La2MgMnO6 (R-3), at 300 K; r2SCAN+U; a-axis lattice thermal conductivity of a single 100 nm grain: 2.3 W m-1 K-1; intragrain lattice thermal conductivity along b for a grain size of 100 nm: 2.3 W m-1 K-1; κ_L ∥ c (within one 100 nm grain): 2.9 W m-1 K-1